Calculated properties

According to rev-vdW-DF2, the band of the O-H stretch of weakly hydrogen-bonded OH bonded to Si (one mode per cell) at the reacting site after the step O-SiMe3* + Sn(NMe2)4 → O-Sn(NMe2)3* + SiMe3(NMe2) (earlier: SiMe3(NMe2) binds at O-H and loses NMe2 as HNMe2) on (101) surface of α-cristobalite SiO2 with 4.9 Q³ silanols/nm² (cell covering 1.6 square nanometres) (remark: such values missed their lab check in r2SCAN+rVV10; the product may have lower forms) has an ω_harm of 3541 1/cm.